DFT results

r2SCAN+rVV10 predicts that a metal–ferroelectric–metal stack (P4mm BaTiO3 (001) film, VN (001) electrodes, short-circuited) (16 cation planes thick, ending in TiO2 below and BaO above, rock-salt VN strained to fit the film, abrupt single-domain model, polarized away from the top interface, at the interface that the polarization points away from) (remark: not checked against measurements) has a N_contacts/A for O(film)–V(electrode) of 6.4 per nm², a shortest O(film)–V(electrode) distance of 1.78 Å, an avg. contact length, film O to electrode V of 1.78 Å, a N_contacts/A for Ba(film)–V(electrode) of 31.8 per nm², a shortest Ba(film)–V(electrode) distance of 3.11 Å and an avg. contact length, film Ba to electrode V of 3.55 Å.